Calculated properties

transition-state theory on optB88-vdW//r2SCAN+rVV10 run on TiN(111), with a full layer of O in the places of the next N, and H on one O in three, reaction C5H13O3Si* + H* → C5H14O3Si at a full inhibitor layer of trimethoxy(propyl)silane (bound by Si(nPr)(OMe)3 + H* → SiC5H13O2* + CH4O; 1.8 per nm²), 1.62 nm² cell (remark: r2SCAN+rVV10 missed its lab check on layers' densities and losses; with estimated vibrations) finished: log10 of the forward rate constant in s⁻¹ at 250 °C = -2.8
transition-state theory on rev-vdW-DF2//r2SCAN+rVV10 run on bare Cu(111), reaction C2H5O* → C2H5* + O* at a full inhibitor layer of ethanol (bound by EtOH → C2H5O* + ½ H2; 4.7 per nm²), 1.48 nm² cell (remark: r2SCAN+rVV10 missed its lab check on layers' densities and losses; with estimated vibrations) finished: log10 of the forward rate constant in s⁻¹ at 250 °C = -1.5
transition-state theory on optB88-vdW//r2SCAN+rVV10 run on amorphous Si3N4 surface with 4.3 NH2 nm⁻² and 4.3 NH nm⁻², reaction C2H3O2* + H* → CH4 + CO2* at a full inhibitor layer of acetic acid (bound by AcOH + NH2* → C2H3O2* + NH3; 4.3 per nm²), 1.16 nm² cell (remark: r2SCAN+rVV10 missed its lab check on layers' densities and losses; its edge-sharing tetrahedra may be unusually reactive; one patch of a glass that a learned potential made; the slab has a lower form; with estimated vibrations) finished: log10 of the forward rate constant in s⁻¹ at 250 °C = -20.6
transition-state theory on HSE06-D3(BJ)//r2SCAN+rVV10 run on a-Al2O3 (7.2 OH/nm²), reaction C8H17S* → C8H16 + SH* at a full inhibitor layer of 1-octanethiol (bound by OctSH + OH* → C8H17S* + H2O; 4.5 per nm²), 1.11 nm² cell (remark: r2SCAN+rVV10 missed its lab check on layers' densities and losses; one patch of a glass that a learned potential made; the slab has a lower form; with estimated vibrations) finished: log10 of the forward rate constant in s⁻¹ at 250 °C = -8.2